* junction between SiGe (Ge fraction 0.1875) and Si, (110) orientation, at the in-plane lattice constant of Si: HSE06 + spin-orbit coupling conduction band step from Si0.8125Ge0.1875 to Si -0.039 eV, valence band step from Si to Si0.8125Ge0.1875 0.207 eV, calculated Eg(Si0.8125Ge0.1875) 0.955 eV, calculated Eg(Si) 1.123 eV
* Al0.9375Ga0.0625N/In0.1875Al0.8125N on GaN(0001): HSE06 + spin-orbit coupling conduction band step from Al0.9375Ga0.0625N to In0.1875Al0.8125N -0.965 eV, calculated Eg(Al0.9375Ga0.0625N) 4.930 eV, calculated Eg(In0.1875Al0.8125N) 3.668 eV
* junction between KTa0.25Nb0.75O3 and LaGaO3, (001) orientation, at the in-plane lattice constant of K0.5Ag0.5NbO3: a dielectric-dependent hybrid + spin-orbit coupling (remark: this method failed a lab check: barrier for electrons) conduction band step from KTa0.25Nb0.75O3 to LaGaO3 2.407 eV
* Hg0.4375Zn0.5625S/Hg0.3125Zn0.6875S on ZnSe(001): HSE06 + spin-orbit coupling conduction band step from Hg0.4375Zn0.5625S to Hg0.3125Zn0.6875S 0.294 eV, valence band step from Hg0.3125Zn0.6875S to Hg0.4375Zn0.5625S -0.037 eV, calculated Eg(Hg0.4375Zn0.5625S) 1.719 eV, calculated Eg(Hg0.3125Zn0.6875S) 1.976 eV
* LaScO3/PbSnO3 on PrScO3(001): a dielectric-dependent hybrid + spin-orbit coupling (remark: this method failed a lab check: barrier for electrons) conduction band step from LaScO3 to PbSnO3 -2.479 eV
* junction between InGaAs (In fraction 0.9375) and AlAsSb (Sb fraction 0.875), (001) orientation, at the in-plane lattice constant of GaSb: HSE06 + spin-orbit coupling conduction band step from In0.9375Ga0.0625As to AlAs0.125Sb0.875 1.380 eV, valence band step from AlAs0.125Sb0.875 to In0.9375Ga0.0625As -0.112 eV, calculated Eg(In0.9375Ga0.0625As) 0.241 eV, calculated Eg(AlAs0.125Sb0.875) 1.508 eV
* junction between SiGe (Ge fraction 0.6875) and GeSn (Sn fraction 0.09375), (110) orientation, at the in-plane lattice constant of Ge: HSE06 + spin-orbit coupling conduction band step from Si0.3125Ge0.6875 to Ge0.90625Sn0.09375 -0.117 eV, valence band step from Ge0.90625Sn0.09375 to Si0.3125Ge0.6875 -0.412 eV, calculated Eg(Si0.3125Ge0.6875) 0.893 eV, calculated Eg(Ge0.90625Sn0.09375) 0.364 eV
* junction between YAl0.5Sc0.5O3 and SrGeO3, (001) orientation, at the in-plane lattice constant of SrTiO3: a dielectric-dependent hybrid + spin-orbit coupling (remark: this method failed a lab check: barrier for electrons) conduction band step from YAl0.5Sc0.5O3 to SrGeO3 -4.436 eV
* junction between InAlAs (In fraction 0.5) and Al0.9375Ga0.0625As0.625Sb0.375, (110) orientation, at the in-plane lattice constant of InP: HSE06 + spin-orbit coupling conduction band step from In0.5Al0.5As to Al0.9375Ga0.0625As0.625Sb0.375 0.392 eV, valence band step from Al0.9375Ga0.0625As0.625Sb0.375 to In0.5Al0.5As -0.236 eV, calculated Eg(In0.5Al0.5As) 1.420 eV, calculated Eg(Al0.9375Ga0.0625As0.625Sb0.375) 1.575 eV
* junction between InAs and GaAsSb (Sb fraction 0.875), (001) orientation, at the in-plane lattice constant of GaSb: HSE06 + spin-orbit coupling conduction band step from InAs to GaAs0.125Sb0.875 0.710 eV, valence band step from GaAs0.125Sb0.875 to InAs -0.535 eV, calculated Eg(InAs) 0.263 eV, calculated Eg(GaAs0.125Sb0.875) 0.438 eV
* InAs0.625Sb0.375/In0.5625Al0.4375Sb on In0.5625Al0.4375Sb(001): HSE06 + spin-orbit coupling (remark: a layer has next to no gap) conduction band step from InAs0.625Sb0.375 to In0.5625Al0.4375Sb 1.039 eV, valence band step from In0.5625Al0.4375Sb to InAs0.625Sb0.375 -0.014 eV, calculated Eg(InAs0.625Sb0.375) -0.142 eV, calculated Eg(In0.5625Al0.4375Sb) 0.883 eV
* junction between BaHf0.75Sn0.25O3 and LaInO3, (001) orientation, at the in-plane lattice constant of LaInO3: a dielectric-dependent hybrid + spin-orbit coupling (remark: this method failed a lab check: barrier for electrons) conduction band step from BaHf0.75Sn0.25O3 to LaInO3 -0.846 eV